{"compound": "Zr2NS", "space_group": "P63/mmc", "system": "in the unit cell of Zr2CS", "method": "LDA", "density of states within about 0.2 eV of the Fermi level [states/eV per atom]": 0.398}
{"compound": "NiCuAl", "space_group": "Imm2", "system": "in the unit cell of PtCuAl", "method": "HSE06", "density of states within about 0.2 eV of the Fermi level [states/eV per atom]": 0.331, "mean Fermi velocity [10⁵ m/s]": 8.719}
{"compound": "GeSi6C", "space_group": "P3m1", "method": "HSE12s", "density of states within about 0.2 eV of the Fermi level [states/eV per atom]": 0.048}
{"compound": "Ni2GeS4", "space_group": "I-42m", "method": "vdW-DF-cx", "density of states within about 0.2 eV of the Fermi level [states/eV per atom]": 0.803}
{"compound": "Z-phase TaCrN", "system": "+0.5% equibiaxial strain in (100)", "method": "r²SCAN-L", "density of states within about 0.2 eV of the Fermi level [states/eV per atom]": 0.365, "energy relative to the unstrained cell [meV/atom]": 0.821, "mean in-plane stress, positive in tension [GPa]": 2.720}
{"compound": "Pb2SiC", "space_group": "P3m1", "method": "optPBE-vdW", "density of states within about 0.2 eV of the Fermi level [states/eV per atom]": 0.497}
{"compound": "Nb3Co4Zn", "space_group": "R-3m", "system": "in the unit cell of Cr3Co4Zn", "method": "GAM", "density of states within about 0.2 eV of the Fermi level [states/eV per atom]": 0.990}
{"compound": "CrRu2Ga", "space_group": "Fm-3m", "method": "r²SCAN-L", "density of states within about 0.2 eV of the Fermi level [states/eV per atom]": 1.049, "mean Fermi velocity [10⁵ m/s]": 1.786, "spin polarisation near the Fermi level [%]": 76.74, "largest spin moment on one atom [μB]": 1.578}
{"compound": "YCuP2", "space_group": "I-4m2", "method": "PBEsol", "density of states within about 0.2 eV of the Fermi level [states/eV per atom]": 0.276, "mean Fermi velocity [10⁵ m/s]": 4.559}
{"compound": "NbNi2Sn", "space_group": "Fm-3m", "method": "optB86b-vdW", "density of states within about 0.2 eV of the Fermi level [states/eV per atom]": 0.601, "mean Fermi velocity [10⁵ m/s]": 3.885}
{"compound": "CaIrAl4Si2", "space_group": "P4/mmm", "method": "LDA", "density of states within about 0.2 eV of the Fermi level [states/eV per atom]": 0.203}
{"compound": "HfCu2", "space_group": "P6/mmm", "method": "HSEsol", "density of states within about 0.2 eV of the Fermi level [states/eV per atom]": 0.349, "mean Fermi velocity [10⁵ m/s]": 5.707}
{"compound": "Co3Ge", "space_group": "Pm-3m", "method": "LDA", "density of states within about 0.2 eV of the Fermi level [states/eV per atom]": 1.539, "mean Fermi velocity [10⁵ m/s]": 1.803, "spin polarisation near the Fermi level [%]": -34.74, "largest spin moment on one atom [μB]": 0.378}
{"compound": "VWPd2", "space_group": "Cmmm", "method": "TPSS", "density of states within about 0.2 eV of the Fermi level [states/eV per atom]": 0.896, "mean Fermi velocity [10⁵ m/s]": 3.563}
{"compound": "IrCuIn4", "space_group": "P4/mmm", "method": "vdW-DF-cx", "density of states within about 0.2 eV of the Fermi level [states/eV per atom]": 0.476}
{"compound": "InAlPBi", "space_group": "Pmc21", "method": "LDA", "density of states within about 0.2 eV of the Fermi level [states/eV per atom]": 0.035}
{"compound": "Hf4AgGaN2", "space_group": "P-6m2", "method": "r²SCAN", "density of states within about 0.2 eV of the Fermi level [states/eV per atom]": 0.355}
{"compound": "CoNiAgIr", "space_group": "Pmm2", "method": "HSE06", "density of states within about 0.2 eV of the Fermi level [states/eV per atom]": 0.334, "spin polarisation near the Fermi level [%]": -18.07, "largest spin moment on one atom [μB]": 2.354}
{"compound": "Hf3TiCN3", "space_group": "P4/mmm", "method": "PBEsol", "density of states within about 0.2 eV of the Fermi level [states/eV per atom]": 0.307, "shear modulus (Hill average) [GPa]": 181.4, "Young's modulus (Hill average) [GPa]": 445.2, "elastic constant C11 [GPa]": 518.4, "elastic constant C12 [GPa]": 215.4, "elastic constant C13 [GPa]": 107.5}
{"compound": "CaRhSi5", "space_group": "P4/mmm", "method": "r²SCAN", "density of states within about 0.2 eV of the Fermi level [states/eV per atom]": 0.311}
{"compound": "CoNiCuSn2", "space_group": "P3m1", "system": "-1% equibiaxial strain in (11-20)", "method": "HISS", "density of states within about 0.2 eV of the Fermi level [states/eV per atom]": 0.341, "energy relative to the unstrained cell [meV/atom]": 2.393, "mean in-plane stress, positive in tension [GPa]": -2.586}
{"compound": "WVS3Se", "space_group": "P3m1", "system": "+1% equibiaxial strain in (0001)", "method": "LDA", "density of states within about 0.2 eV of the Fermi level [states/eV per atom]": 0.416, "spin polarisation near the Fermi level [%]": -37.60, "largest spin moment on one atom [μB]": 0.536}
{"compound": "nickel disilicide", "space_group": "Fm-3m", "system": "+2% equibiaxial strain in (001)", "method": "HSE06", "density of states within about 0.2 eV of the Fermi level [states/eV per atom]": 0.234, "mean Fermi velocity [10⁵ m/s]": 7.639, "energy relative to the unstrained cell [meV/atom]": 3.706, "mean in-plane stress, positive in tension [GPa]": 2.413}
{"compound": "Ti3InB", "space_group": "Pm-3m", "method": "HSE06", "density of states within about 0.2 eV of the Fermi level [states/eV per atom]": 0.482, "shear modulus (Hill average) [GPa]": 109.8, "Young's modulus (Hill average) [GPa]": 261.5, "elastic constant C11 [GPa]": 329.3, "elastic constant C12 [GPa]": 46.90, "elastic constant C44 [GPa]": 92.71}
{"compound": "HfWGe2Si2", "space_group": "P4mm", "method": "MS-PBEl", "density of states within about 0.2 eV of the Fermi level [states/eV per atom]": 0.274}
{"compound": "D022 NbGa3", "method": "HSE06", "density of states within about 0.2 eV of the Fermi level [states/eV per atom]": 0.099}
{"compound": "RbRaF6", "space_group": "Pm-3", "system": "+2% uniaxial strain along [001]", "method": "mBEEF", "density of states within about 0.2 eV of the Fermi level [states/eV per atom]": 1.399}
{"compound": "TiNiCuSi2", "space_group": "I-4m2", "method": "BLYP", "density of states within about 0.2 eV of the Fermi level [states/eV per atom]": 0.424}
{"compound": "Ti2N", "space_group": "Pnnm", "system": "on the lattice of Zr2N", "method": "rev-vdW-DF2", "density of states within about 0.2 eV of the Fermi level [states/eV per atom]": 0.668}
{"compound": "TaNi2Si2", "space_group": "I4/mmm", "method": "WC", "density of states within about 0.2 eV of the Fermi level [states/eV per atom]": 0.482}
{"compound": "Ti2RhPtGa2", "space_group": "P-6m2", "system": "+2.4% biaxial strain parallel to (0001), zero out-of-plane strain", "method": "LDA", "density of states within about 0.2 eV of the Fermi level [states/eV per atom]": 0.590}
{"compound": "Sr2Au", "space_group": "I4/mmm", "method": "r²SCAN", "remark": "doubtful", "density of states within about 0.2 eV of the Fermi level [states/eV per atom]": 0.767}